compound	symmetry	case	method	remark	result
ordered W₀.₅Mo₀.₅S₂	P-6m2	-	GFN1-xTB (tight binding)	doubtful: it relaxed to a cell whose proportions differ from the given one's by over 8%	bulk modulus 59 GPa
BeBrCl	Ima2	1 + 1 superlattice	SevenNet-0+D3(BJ) (machine-learned potential)	-	volume 24.8 Å³/atom
ordered Mo₀.₅W₀.₅GeSi	Amm2	periodic 1/1 multilayer	GGA-PBEsol	-	formation energy -0.30 eV/atom
TaNbCN	P3m1	periodic 1/1 multilayer	PET-MAD-S 1.6 (machine-learned potential)	-	shear modulus (Hill average) 154.1 GPa; Young's modulus (Hill average) 385.8 GPa; highest zone-centre vibration of the computed cell 666.5 cm⁻¹
Sn2S3Te	C2	-	r2SCAN meta-GGA	-	volume 32.3 Å³/atom
ZrCl₄	P2/c	-	GLLB-SC	doubtful	hole mass (harmonic mean over directions) 1.938 m_e
InS	-	atomically thin sheet, two monolayers in the same orientation, sulfur above indium	HSE06@PBE	-	computed band gap 2.13 eV
GaS	-	atomically thin sheet, 180°-twisted bilayer with S in the hollow position	optB88-vdW	-	computed smallest direct gap 1.836 eV